First-principles data

When the complex formed by substitutional F on the O site and substitutional Zr on the Hf site in HfO2 (Pca21) (charge 0, spin 1/2, on the O site with 3 Hf at a mean 2.10 Å, about C1 symmetry, nucleus: Hf with 7 O at 2.05 to 2.20 Å, 3.35 Å from the atom with the most spin) is calculated with HSE06 (remark: hardly checked against measurements for such a metal; the electron may be partly the host's own; the isotropic part lacks core polarization), the Hf-177 isotropic HFCC is -5.60 MHz and the axial part (A∥ − A_iso)/2 of the ¹⁷⁷Hf hyperfine tensor is 0.89 MHz.